Calculated properties

InScYN3 (No. 156), neutral Sc_In, cell size N_atoms = 24 / DFT (PBEsol) / average outward relaxation of the first-neighbor shell around the defect: -0.047 Å / maximum host-atom displacement: 0.058 Å
AgPAsI (Pmm2), S substituting for As, 1 in 8 / r2SCAN+rVV10 / density of electronic states g(E) within roughly 0.4 eV on either side of the Fermi level: 0.286 states/eV per atom
Cd2SSe (No. 156), (11-20)-oriented surface, thickness t = 4.2 Å / PET-MAD-S 1.6 (machine-learned potential) / surface energy σ: 0.3 J/m2
L10 FePt (No. 123), (110)-oriented surface, thickness t = 5.7 Å / DFT (PBEsol) / density of electronic states g(E) within roughly 0.2 eV on either side of the Fermi level: 1.021 states/eV per atom / spin polarization near the Fermi level: -48.57 % / maximum spin magnetic moment on a single atom: 3.075 μ_B